Task: estimate the DFT (r2SCAN) result for SrAg2RuF8 (space group P2/m).
Answer: elastic constant (C44) 15.3 GPa, elastic constant (C55) 14.4 GPa, elastic constant (C66) 20.3 GPa, elastic constant (C15) -9.5 GPa, elastic constant (C25) -4.8 GPa and elastic constant (C35) -11.5 GPa

Q: What does r²SCAN+rVV10 give for Ba$_4$BiS$_2$ (space group Cmcm)?
A: The elastic constant (C11) is 64.3 GPa, the elastic constant (C12) is 24.5 GPa, the elastic constant (C13) is 19.9 GPa, the elastic constant (C22) is 45.1 GPa, the elastic constant (C23) is 23.2 GPa and the elastic constant (C33) is 51.5 GPa.

Task: estimate the DFT (r2SCAN) result for CaPd2F8 (space group C2/m).
Answer: elastic constant (C11) 87.2 GPa, elastic constant (C12) 26.4 GPa, elastic constant (C13) 23.5 GPa, elastic constant (C22) 119 GPa, elastic constant (C23) 28.8 GPa and elastic constant (C33) 104 GPa

Q: What does DFT (r2SCAN) give for SmRh (space group Pm-3m)?
A: The elastic constant (C11) is 135 GPa, the elastic constant (C12) is 97.0 GPa and the elastic constant (C44) is 27.1 GPa.

Q: What does DFT (r2SCAN) give for RhPt$_3$Bi$_4$ (space group P2/m)?
A: The elastic constant (C46) is 0.6 GPa.

Task: estimate the DFT (r2SCAN) result for kieserite-type MgSeO4·H2O (space group C2/c).
Answer: elastic constant (C11) 118 GPa, elastic constant (C12) 51.0 GPa, elastic constant (C13) 26.8 GPa, elastic constant (C22) 85.0 GPa, elastic constant (C23) 25.5 GPa and elastic constant (C33) 79.4 GPa

Task: estimate the DFT (r2SCAN) result for Zr6ZnC4 (space group Cmcm).
Answer: elastic constant (C11) 335 GPa, elastic constant (C12) 108 GPa, elastic constant (C13) 90.0 GPa, elastic constant (C22) 321 GPa, elastic constant (C23) 101 GPa and elastic constant (C33) 296 GPa

Q: What does DFT (r2SCAN) give for Ca2RuSi2 (space group C2/m)?
A: The elastic constant (C46) is 1.0 GPa.